DFT results

PET-MAD-S 1.6+D3(BJ) (machine-learned potential) gives Mg5S3Se2 in R3m an elastic constant C44 of 15.62 GPa.
PBEsol predicts that FeCoTe2 in Imm2 has a volume of 17.1 Å³/atom.